Within PBE, GePbCSn [P-4m2, No. 115] (-0.8% biaxial strain in the (001) plane) is found to have a lattice constant a of 3.992 Å, a lattice constant c of 12.09 Å, a density of 7.079 g/cm³, a mean distance to the nearest neighbour of 2.440 Å, a shortest distance from Sn to its first shell of neighbours of 2.295 Å and a longest distance from Sn to its first shell of neighbours of 2.619 Å.
Within r2SCAN, Li2AgP [P63/mmc, No. 194] (at 4.5 GPa) is found to have a lattice constant a of 4.251 Å, a lattice constant c of 7.359 Å, a density of 4.404 g/cm³, a mean distance to the nearest neighbour of 2.443 Å, a shortest distance from Ag to its first shell of neighbours of 2.454 Å and a longest distance from Ag to its first shell of neighbours of 2.750 Å.
Within PBEsol, CuAl2B6 [C2/m, No. 12] is found to have a lattice constant a of 8.253 Å, a lattice constant b of 3.004 Å, a lattice constant c of 6.133 Å, a density of 4.011 g/cm³, a mean distance to the nearest neighbour of 1.932 Å and a β of the conventional cell of 96.83 °.
Within PBE+D3(BJ), NbW3S7Se [Cm, No. 8] (-1% uniaxial strain along [100]) is found to have a lattice constant a of 24.54 Å, a lattice constant b of 3.209 Å, a lattice constant c of 5.559 Å, a density of 7.371 g/cm³, a mean distance to the nearest neighbour of 2.421 Å and a shortest distance from W to its first shell of neighbours of 2.403 Å.